We ran r²SCAN+rVV10 on the reaction SiMe3(NMe2) → C5H14NSi* + H* (by C-H scission, on the surface's metal atoms; SiMe3(NMe2) = (dimethylamino)trimethylsilane) on (2×2)-O/Ru(0001) with 1/4 ML of O at hcp sites (supercell area of 1.01 nm²) and found that its Bader atomic charge of the Ru atom taking part in the reaction, at the transition state is 0.04 e, its Bader atomic charge of the C atom taking part in the reaction, at the transition state is 0.47 e and its Bader atomic charge of the H atom taking part in the reaction, at the transition state is -0.16 e.